Computed values

crystal & system & theory & remark & result \\
\hline
gaseous OsMe & name: methylosmium & r2SCAN-D4//ωB97X-D3(BJ) & not checked against measurements & IP_vert 7.76 eV; adiabatic ionization energy (AIE) 7.79 eV; vertical electron affinity EA_v 1.08 eV \\
gaseous Zr(MeCp)2Me(OMe) & name: methoxo(methyl)bis(methylcyclopentadienyl)zirconium & PBE0-D3(BJ)//ωB97X-D3(BJ) & not checked against measurements & IP_vert 7.57 eV; adiabatic ionization energy (AIE) 7.25 eV \\
gaseous SnMe(OH) & name: hydroxo(methyl)tin & B2GP-PLYP-D3(BJ)//ωB97X-D3(BJ) & not checked against measurements & IP_vert 8.47 eV; adiabatic ionization energy (AIE) 8.21 eV; vertical electron affinity EA_v 0.42 eV; adiabatic electron affinity (AEA) 0.57 eV; VDE (anion) 0.64 eV \\
gaseous WF3(OH) & name: trifluoro(hydroxo)tungsten & ωB97M-V//ωB97X-D3(BJ) & not checked against measurements & IP_vert 9.25 eV; adiabatic ionization energy (AIE) 8.36 eV; vertical electron affinity EA_v 0.81 eV; adiabatic electron affinity (AEA) 1.55 eV \\
gaseous TaS2 & name: tantalum disulfide & r2SCAN-D4//ωB97X-D3(BJ) & not checked against measurements & IP_vert 8.40 eV; adiabatic ionization energy (AIE) 8.36 eV; vertical electron affinity EA_v 2.21 eV; adiabatic electron affinity (AEA) 2.27 eV; VDE (anion) 2.48 eV \\
gaseous HOCH2CH2OH & name: ethylene glycol & r2SCAN-D4//ωB97X-D3(BJ) & this method's mean absolute error is over its lab check's limit & IP_vert 9.97 eV \\
gaseous NiF(dmamp) & name: (1-dimethylamino-2-methyl-2-propoxo)fluoronickel & ωB97M-V//ωB97X-D3(BJ) & not checked against measurements; spin-contaminated & IP_vert 8.92 eV \\
gaseous Cr(acac) & name: (acetylacetonato)chromium & B2GP-PLYP-D3(BJ)//ωB97X-D3(BJ) & not checked against measurements & IP_vert 6.13 eV; adiabatic ionization energy (AIE) 5.59 eV; vertical electron affinity EA_v 0.22 eV; adiabatic electron affinity (AEA) 0.45 eV; VDE (anion) 0.68 eV \\
gaseous AlH2 & name: aluminium dihydride & CCSD(T)//ωB97X-D3(BJ) & not checked against measurements & IP_vert 7.86 eV; vertical electron affinity EA_v 0.78 eV; adiabatic electron affinity (AEA) 1.12 eV; VDE (anion) 1.40 eV \\
gaseous Zr(NH2)(NMe2) & name: amido(dimethylamido)zirconium & B2GP-PLYP-D3(BJ)//ωB97X-D3(BJ) & not checked against measurements; a ground state's spin is unsure; not a one-electron transition, so may not be a spectrum's first strong band & IP_vert 5.83 eV \\
gaseous GaH3(C2H4) & name: (ethylene)trihydridogallium & PBE0-D3(BJ)//ωB97X-D3(BJ) & not checked against measurements & IP_vert 10.24 eV; IE_ad (rearranged cation structure) 7.75 eV; adiabatic electron affinity (AEA) 0.64 eV; VDE (anion) 1.96 eV \\
gaseous ZnEt(OtBu) & name: (tert-butoxo)(ethyl)zinc & B2GP-PLYP-D3(BJ)//ωB97X-D3(BJ) & not checked against measurements & IP_vert 9.15 eV; adiabatic ionization energy (AIE) 8.72 eV \\
gaseous GaPhCl2 & name: dichloro(phenyl)gallium & PBE0-D3(BJ)//ωB97X-D3(BJ) & not checked against measurements & IP_vert 9.58 eV; adiabatic ionization energy (AIE) 9.27 eV; vertical electron affinity EA_v 0.39 eV; adiabatic electron affinity (AEA) 1.29 eV; VDE (anion) 2.47 eV \\
gaseous MnCl(CO)2 & name: dicarbonylchloromanganese & r2SCAN-D4//ωB97X-D3(BJ) & not checked against measurements & IP_vert 7.82 eV; adiabatic ionization energy (AIE) 7.50 eV; vertical electron affinity EA_v 1.58 eV \\
gaseous PtOF2 & name: difluorooxoplatinum & B2GP-PLYP-D3(BJ)//ωB97X-D3(BJ) & not checked against measurements & IP_vert 11.72 eV; adiabatic ionization energy (AIE) 10.82 eV; vertical electron affinity EA_v 3.31 eV; adiabatic electron affinity (AEA) 3.85 eV; VDE (anion) 4.34 eV \\
gaseous AlHI2 & name: hydridodiiodoaluminium & B2GP-PLYP-D3(BJ)//ωB97X-D3(BJ) & - & IP_vert 9.57 eV; adiabatic ionization energy (AIE) 9.29 eV \\